DFT results

We ran HSE06 on the (11-20) surface of Cs4ZnAs2 in R-3m (15.4 Å film) and found that its theoretical band gap is 0.90 eV.
When an Y₃Au₂Ga(110) slab in P4/mmm, no. 123 (thickness t = 10.0 Å) is calculated with r²SCAN+SOC, the theoretical band gap is 0.00 eV.
When an InAlTe₃(010) slab in Cc, no. 9 (thickness t = 19.3 Å) is calculated with N12-SX, the theoretical band gap is 1.46 eV.
When a TiSiC₂(100) slab in P4̄m2, no. 115 (thickness t = 11.1 Å) is calculated with HSE12s, the theoretical band gap is 1.03 eV.
When a Cd₃S₂Te(101̄0) slab in P6₃mc, no. 186 (thickness t = 3.7 Å) is calculated with r²SCAN+rVV10, the theoretical band gap is 1.77 eV.
We ran HSE06 on a SrNi₃Ge₂(101̄0) slab in P6₃/mmc, no. 194 (thickness t = 3.5 Å) and found that its theoretical band gap is 0.00 eV.
We ran HISS on a Mg₂V₂O₇(110) slab in C2/m, no. 12 (thickness t = 10.1 Å) and found that its theoretical band gap is 5.37 eV.
We ran PBEsol+D3 on GaAlPAs in P3m1, no. 156 and found that its theoretical band gap is 1.09 eV.
When TiVO₄ in P2₁/m, no. 11 is calculated with HSE06, the theoretical band gap is 2.74 eV.
In experiments on bulk Cu0.75Ni0.25 (alloy, Fm-3m), the band gap is 0 eV (metallic, no gap). We ran PBEsol on the (11-20) surface of NiCu3 in P-6m2 (3.7 Å film) and found that its theoretical band gap is 0.00 eV.
We ran HSE12s on an AgCd₂AlO₄(100) slab in I4̄2m, no. 121 (thickness t = 12.6 Å) and found that its theoretical band gap is 1.66 eV.
We ran HISS+SOC on a Ge₅S₂Se₂Te(010) slab in Cm, no. 8 (thickness t = 3.9 Å) and found that its theoretical band gap is 1.66 eV.
When BaS₆ in C2/c, no. 15 is calculated with TPSSh, the theoretical band gap is 1.94 eV.
When the (110) surface of Co2Pt in I4/mmm (7.4 Å film) is calculated with r2SCAN, the theoretical band gap is 0.00 eV.
When the (110) surface of PbClBr in Pnma (5.9 Å film) is calculated with r2SCAN, the theoretical band gap is 3.90 eV.
When a MnAuAg(110) slab in I4mm, no. 107 (thickness t = 9.4 Å) is calculated with HSE06, the theoretical band gap is 0.00 eV.
When a MgLa₂HfO₆(112̄0) slab in R3̄, no. 148 (thickness t = 5.7 Å) is calculated with vdW-DF-C09, the theoretical band gap is 3.78 eV.
We ran HSE06@PBE on a TeSe₅(100) slab in C2, no. 5 (thickness t = 15.8 Å) and found that its theoretical band gap is 0.89 eV.
When Cu₈Ti₂Pt in C2/m, no. 12 is calculated with r2SCAN, the theoretical band gap is 0.00 eV.
We ran HSE06 on the (110) surface of W2MoCo3 in Pmm2 (6.4 Å film) and found that its theoretical band gap is 0.00 eV.
When a Hf₄ZnGa(101) slab in P4/mcc, no. 124 (thickness t = 6.1 Å) is calculated with HSE03, the theoretical band gap is 0.00 eV.
We ran rev-vdW-DF2 on Bi2In2GaSbSe9 in Cm (remark: doubtful: the cells may differ in a second way, such as a distortion that only some of them made, so their differences needn't come from the stated change) and found that its theoretical band gap is 0.19 eV.
We ran r2SCAN on a D023 MgAg₃(100) slab in I4/mmm, no. 139 (thickness t = 6.1 Å) and found that its theoretical band gap is 0.00 eV.
We ran r²SCAN+D3(BJ)-ATM on Al5GaP5As in P1 and found that its theoretical band gap is 1.79 eV.
We ran PBEsol on a (110)-oriented film of WTiO₄ (film thickness ca. 7 Å, Miller indices {100} in the underlying tetragonal lattice, Se substitution at the outermost O positions) and found that its theoretical band gap is 0.20 eV.
When Cd₈Hg₂Te₃SSe₆ in Pm, no. 6 is calculated with HSE06, the theoretical band gap is 0.55 eV.
When the (010) surface of Ag2NiGaF8 in Cmmm (11.1 Å film) is calculated with HSE06 (remark: doubtful), the theoretical band gap is 0.26 eV.
We ran r2SCAN on the (110) surface of CaAg2In in Fm-3m (9.8 Å film) and found that its theoretical band gap is 0.00 eV.
When a CaPtPdIn(110) slab in F4̄3m, no. 216 (thickness t = 4.7 Å) is calculated with HSE06, the theoretical band gap is 0.00 eV.
We ran evGW0@PBEsol on CuAuAl₂Se₄ in I4̄, no. 82 and found that its theoretical band gap is 1.52 eV.
When a Sr₃Al₂Ge₂(010) slab in Immm, no. 71 (thickness t = 12.0 Å) is calculated with HSE06, the theoretical band gap is 0.00 eV.
When BaCaFeN₂ in C2/m, no. 12 is calculated with PBEsol (remark: not the ground state), the theoretical band gap is 0.00 eV.